DFT results

| Crystal | System | Functional | Remark | 0 K thermochemical limit for the reaction [eV] |
|---|---|---|---|---|
| gas-phase dissociative ionization e⁻ + iBu → C3H6⁺ + CH3 + 2 e⁻ | parent molecule: isobutyl radical | CCSD(T)//ωB97X-D3(BJ) | not checked against measurements | 10.58 |
| the gas-phase dissociative electron attachment e⁻ + FeH2 → FeH⁻ + H | - | r2SCAN-D4//ωB97X-D3(BJ) | not checked against measurements | 1.73 |